Simulation summary

DFT (PBE) gives GeSiO4 (Imm2) a mean electron mass of 0.59 electron masses.
revPBE+D3 gives InAl<sub>5</sub>P<sub>6</sub> (No. 156) a mean electron mass of 0.33 electron masses.
DFT (PBE) gives Pb<sub>2</sub>HfTiO<sub>6</sub> (No. 25) (+2.4% (100) biaxial strain, out-of-plane dimension fixed) (remark: doubtful) a mean electron mass of 1.37 electron masses.
DFT (PBE) gives Ba<sub>2</sub>SrZr<sub>3</sub>O<sub>9</sub> (No. 65) a mean electron mass of 0.49 electron masses.
DFT (PBEsol) gives KPb<sub>2</sub>Br<sub>5</sub> (No. 140) a mean electron mass of 0.47 electron masses.
DFT (PBE) gives ordered Hf<sub>0.75</sub>Ti<sub>0.25</sub>S<sub>2</sub> (No. 115) a mean electron mass of 0.20 electron masses.
rSCAN gives RbSr<sub>2</sub>AsI<sub>2</sub> (No. 187) a mean electron mass of 0.27 electron masses.
DFT (PBE) gives MgZnO2 (P3m1) (-0.8% biaxial strain in the (0001) plane) a mean electron mass of 0.28 electron masses.
r2SCAN meta-GGA predicts that Pb<sub>2</sub>ZrTiO<sub>6</sub> (No. 225) (remark: doubtful) has a mean electron mass of 0.79 electron masses.
PBE+D3 predicts that orthorhombic ZnSiN<sub>2</sub> (uniaxially strained by -3% along [001], zero transverse strain) has a mean electron mass of 0.36 electron masses.
DFT (PBE) predicts that ordered Ga<sub>0.5</sub>Al<sub>1.5</sub>O<sub>3</sub> (No. 8) (+1.6% uniaxial strain parallel to [001]) has a mean electron mass of 0.35 electron masses.
PBE+D3(BJ) gives WSSe (No. 8) ((100) biaxial strain, ε = -1.6%) (remark: doubtful) a mean electron mass of 0.43 electron masses.
PBE+D3(BJ) gives WSe<sub>3</sub> (No. 130) ((001) biaxial strain, ε = -1%) a mean electron mass of 0.30 electron masses.
Experimentally, In0.5Ga0.5P (partially ordered, R3m) has an electron mass of 0.08 m_e (film, from linear shift of interface free-electron to acceptor line in GaAs/In0.5Ga0.5P heterostructure, magneto-photoluminescence). PW91 predicts that CuPt-ordered In<sub>0.5</sub>Ga<sub>0.5</sub>P (+0.5% uniaxial strain parallel to [0001]) has a mean electron mass of 0.06 electron masses.
DFT-LDA gives LiCaP (P-62m) (-1% biaxial strain in the (0001) plane) a mean electron mass of 0.34 electron masses.
PW91 gives Tl2InSbS4 (P-42c) (remark: doubtful) a mean electron mass of 0.42 electron masses.